We ran r2SCAN+rVV10 on initially bare Cu(110), after adsorbing 5.6 F per nm² (0.72 nm² cell) (remark: from a provisional projection) and found that its initial-state average ICOHP of the back bonds to Cu left unbroken, for surface Cu that gains 1 added F neighbours is -0.93 eV and its avg. ICOHP (Cu–Cu back bonds, intact), after modification, surface Cu bound to 1 added F is -0.83 eV.